Simulation summary

diffusion of silver atoms along the Σ9 coincidence-site-lattice symmetric tilt boundary (221)[11̄0] in fcc copper was studied in r2SCAN meta-GGA (remark: this method missed its lab check), where its migration barrier of the pair of substitutional Ag and a vacancy on Cu sites (along [11-4]) equals 1.07 eV, its migration barrier of the Ag interstitial or interstitialcy (along [1-10]) equals 0.52 eV and its migration barrier of the Ag interstitial or interstitialcy (along [11-4]) equals 0.87 eV.